compound  case  method  remark  result
Si(100)-(2×1), with one OH and one H on each dimer, and every OH on the same side of the row  reaction O-H* + BCl3 → O-BCl2* + HCl (first ligand exchange), 1.18 nm² cell  transition-state theory on r2SCAN+rVV10  this method missed its lab check on barriers  log10 of the pseudo-first-order rate constant (s⁻¹) for reaction of a free site with the gas at 1 Torr and 200 °C 1.5; log10 of the pseudo-first-order rate constant (s⁻¹) for reaction of a free site with the gas at 1 Torr and 300 °C 1.4; log10 of the pseudo-first-order rate constant (s⁻¹) for reaction of a free site with the gas at 1 Torr and 400 °C 1.4; log10(k_f/s⁻¹) at 100 °C starting from the adsorbed pre-reaction complex 0.8; log10(k_f/s⁻¹) at 200 °C starting from the adsorbed pre-reaction complex 3.5; log10(k_f/s⁻¹) at 300 °C starting from the adsorbed pre-reaction complex 5.2
hydroxylated (0001) surface of α-quartz SiO2 with 9.7 geminal silanol groups nm⁻²  etch step (*O)2Si(OH)2 + HF(g) → (*O)2SiF(OH) + H2O(g) (HF replacing OH, with a neighbouring group of the surface as the proton's relay), 1.44 nm² supercell  transition-state theory on r2SCAN+rVV10  this method missed its lab check on barriers; a lower path may exist  log10 of the rate of passing over the activation barrier in s⁻¹ per available site, gas reactant at 1 Torr, 25 °C -8.9; log10 of the rate of passing over the activation barrier in s⁻¹ per available site, gas reactant at 1 Torr, 250 °C -4.3; log10 of the rate of passing over the activation barrier in s⁻¹ per available site, gas reactant at 1 Torr, 600 °C -1.9; log10 of the rate coefficient in s⁻¹ for crossing the activation barrier from the adsorbed state, 25 °C -7.9; log10 of the rate coefficient in s⁻¹ for crossing the activation barrier from the adsorbed state, 250 °C 0.6; log10 of the rate coefficient in s⁻¹ for crossing the activation barrier from the adsorbed state, 600 °C 5.1
Si0.5Ge0.5(100)-(2×1) with one F per dimer atom  etch step F2(g) → F (on a further Ge) + F (on its neighbour Ge and a further Ge), with the surface's Ge-Ge parted (the first reaction of F2 near the Si-Ge back bond of (*Ge)(*Si)SiF2; once the site has reacted with 1 F2), Si centre initially coordinated by F at 1.59 and 1.59 Å, Si at 2.34 Å and Ge at 2.38 Å, 1.22 nm² supercell  transition-state theory on rev-vdW-DF2//r2SCAN+rVV10  r2SCAN+rVV10 missed its lab check on barriers; another bond may react more easily; one random arrangement of the alloy; the saddle may be that of another motion  log10 of the rate of passing over the activation barrier in s⁻¹ per available site, gas reactant at 1 Torr, 25 °C 4.1; log10 of the rate of passing over the activation barrier in s⁻¹ per available site, gas reactant at 1 Torr, 250 °C 3.7; log10 of the rate of passing over the activation barrier in s⁻¹ per available site, gas reactant at 1 Torr, 600 °C 3.7
H-passivated Ge(100)-(2×1), each dimer atom bonded to one H  reaction Ge-H* + AlMe3 → Ge-AlMe2* + CH4 (ligand exchange on a hydrogen-ended surface), 1.28 nm² supercell  transition-state theory on RPBE//r2SCAN+rVV10  not checked against measurements  log10 of the gas-surface reaction rate in s⁻¹ per free site at a reactant gas pressure of 1 Torr and 100 °C -13.7; log10 of the gas-surface reaction rate in s⁻¹ per free site at a reactant gas pressure of 1 Torr and 200 °C -10.7; log10 of the gas-surface reaction rate in s⁻¹ per free site at a reactant gas pressure of 1 Torr and 300 °C -8.8; log10 of the gas-surface reaction rate in s⁻¹ per free site at a reactant gas pressure of 1 Torr and 400 °C -7.3
(0001)-oriented β-Si3N4 with a mixed surface termination of F (6.0 per nm²) and NH (6.0 per nm²)  ligand transfer F* + BCl3 → Cl* + BFCl2, which hands Cl to a top Si atom (originally bonded to 3 N and 1 F), 1.50 nm² supercell  transition-state theory on r2SCAN+rVV10  this method missed its lab check on barriers  log10 of the rate of passing over the activation barrier in s⁻¹ per available site, gas reactant at 1 Torr, 150 °C -14.0; log10 of the rate of passing over the activation barrier in s⁻¹ per available site, gas reactant at 1 Torr, 250 °C -11.1; log10 of the rate of passing over the activation barrier in s⁻¹ per available site, gas reactant at 1 Torr, 350 °C -9.2; log10 of the rate coefficient in s⁻¹ for crossing the activation barrier from the adsorbed state, 150 °C -7.2; log10 of the rate coefficient in s⁻¹ for crossing the activation barrier from the adsorbed state, 250 °C -3.7; log10 of the rate coefficient in s⁻¹ for crossing the activation barrier from the adsorbed state, 350 °C -1.3